Simulation summary

## orthorhombic HfWCr in Imma
r2SCAN + SOC results
magnetocrystalline anisotropy K: 1.41 MJ/m³
MAE: 0.44 meV per magnetic atom

## monoclinic Na₃NpV₂Se₆ in C2/m
HSE06 hybrid DFT results
calculated VBM–CBM gap: 0.1 eV

## monoclinic NaFeCr₂O₈ in C2/m
r2SCAN+U results
cell volume per atom: 13 A^3/atom

## DyZn2 in Imma
r2SCAN meta-GGA results
volume-normalised absorption cross-section of a small spherical particle in water over 400–700 nm: 24 μm²/μm³
volume-normalised absorption cross-section of a small spherical particle in water over 700–1350 nm: 5.8 μm²/μm³

## Sc3Pt3Zn in Cmcm
r2SCAN meta-GGA results
calculated fundamental gap including spin–orbit effects: 0.00 eV

## hexagonal HfRuGa in P-62m
r2SCAN meta-GGA results
cell volume per atom: 16 A^3/atom

## HfCo5B2 in Immm
r2SCAN meta-GGA results
volume-normalised absorption cross-section of a small spherical particle in water over 400–700 nm: 13 μm²/μm³
volume-normalised absorption cross-section of a small spherical particle in water over 700–1350 nm: 4.5 μm²/μm³

## La4O3N in Pm-3m
r2SCAN meta-GGA results
cell volume per atom: 17 A^3/atom

## tetragonal Sc₄SnSe₃ in I4/mmm
r2SCAN meta-GGA results
cell volume per atom: 22 A^3/atom

## orthorhombic GeTe₂F₁₂ in Pnnm
r2SCAN meta-GGA results
single-crystal elastic constant C11: 17.4 GPa
single-crystal elastic constant C12: 22.1 GPa
single-crystal elastic constant C13: 16.3 GPa
single-crystal elastic constant C22: 42.4 GPa
single-crystal elastic constant C23: 34.8 GPa
single-crystal elastic constant C33: 44.7 GPa

## trigonal TlSrCrCl₆ in P-31c
r2SCAN+U+rVV10 results
Cr-site V_zz: -0.144 ×10²¹ V/m²
asymmetry parameter η of the Cr EFG tensor: 0.03
abs(C_Q) for Cr: 0.521 MHz
max. NQR freq. (Cr): 0.260 MHz
Cl-site V_zz: 11.5 ×10²¹ V/m²
asymmetry parameter η of the Cl EFG tensor: 0.37

## monoclinic LuBiO₄ in P2₁/c
r2SCAN shifted to the HSE06 gap results
refractive index n (λ → ∞): 2.27
clamped-ion dielectric permittivity ε(∞): 5.16
optical constant n at 589 nm: 2.47
double refraction at long wavelengths: 0.090
birefringence value (Δn) at λ = 589 nm: 0.109
photon energy hν at the 1 per micron onset of direct absorption: 2.28 eV

## Zr5Fe4Ir in P4/mmm
r2SCAN meta-GGA results
minimum Zr–Fe interatomic distance: 2.74 Å
minimum Zr–Ir interatomic distance: 2.85 Å

## monoclinic Y₆InAs₂Te₃ in C2/m
r2SCAN+rVV10 results
interband part of Im ε(ω) at a photon energy of 3 eV: 8.2
interband part of Im ε(ω) at a photon energy of 5 eV: 9.0

## monoclinic Sr₃CaPt in C2/c
r2SCAN+rVV10 results
calculated VBM–CBM gap: 0.0 eV

## monoclinic C₆H₄N₂S₂ in P2₁/c
r2SCAN+rVV10 results
single-crystal elastic constant C11: 42.9 GPa
single-crystal elastic constant C12: 11.7 GPa
single-crystal elastic constant C13: 9.8 GPa
single-crystal elastic constant C22: 18.9 GPa
single-crystal elastic constant C23: 4.9 GPa
single-crystal elastic constant C33: 27.9 GPa

## KZnInF6 in P-31c
r2SCAN meta-GGA results
abs(C_Q) for Zn: 2.67 MHz
max. NQR freq. (Zn): 0.800 MHz
In-site V_zz: 4.06 ×10²¹ V/m²
asymmetry parameter η of the In EFG tensor: 0.00
abs(C_Q) for In: 75.8 MHz
max. NQR freq. (In): 12.6 MHz

## monoclinic C₁₂H₁₄N₂NiO₄ in C2/c
r2SCAN+rVV10 results
average Bader charge of N: -1.11 e
average Bader charge of H: 0.11 e
average Bader charge of Ni: 1.24 e
average Bader charge of C: 0.37 e
average Bader charge of O: -1.25 e

## La2BrCl5 in Pm
r2SCAN+rVV10 results
minimum La–Cl interatomic distance: 2.92 Å
minimum La–Br interatomic distance: 3.08 Å

## trigonal Sr₃Fe₂ZrO₉ in P-3m1
r2SCAN+U results
absorptance averaged over the solar spectrum in the opaque limit: 74 %
daylight transmittance of a 10 nm film: 81 %
spectral extent of optical hyperbolicity: 0.00 eV
average interband ε₂ between 800 and 2500 nm: 8.0

## trigonal YHfSbO₆ in P-31c
r2SCAN meta-GGA results
effective mass of conduction electrons within the a–b plane: 0.50 m0
electron effective mass along the c axis: 1.1 m0

## Pd6PtBi2 in C2/m
r2SCAN meta-GGA results
d_NN(Pd–Pd): 2.74 Å
minimum Pd–Bi interatomic distance: 2.78 Å
minimum Pd–Pt interatomic distance: 2.85 Å

## triclinic Mn₁₃Fe₂ in P-1
r2SCAN meta-GGA results
average Bader volume of Mn: 14.1 Å3
average Bader volume of Fe: 14.5 Å3

## monoclinic La₂Co₂Sn in C2/c
r2SCAN meta-GGA results
plasma frequency: 1.35 eV
√⟨v_F²⟩: 1.67 ×10⁵ m/s
ρ·λ: 49.9 ×10⁻¹⁶ Ω m²
lowest plasma frequency ω_p: 1.21 eV
plasma frequency along the direction where it is highest: 1.49 eV
best-axis ρλ: 43.4 ×10⁻¹⁶ Ω m²